Computed values

compound  case  functional  remark  Fermi contact hyperfine constant of ⁷⁵As [MHz]  ⁷⁵As anisotropic hyperfine constant b (A∥ = a + 2b) [MHz]
gallium monoarsenide  Si_As-Si_As pair, charge -1, spin 1/2, about C2v symmetry, nucleus: As with 4 Ga at 2.44 to 2.48 Å, 4.01 Å from the atom with the most spin, mean of 4 alike  DD-PBE0 on HSE06 geometries  probably depends on the cell's size; the isotropic part lacks core polarization  1.91  6.37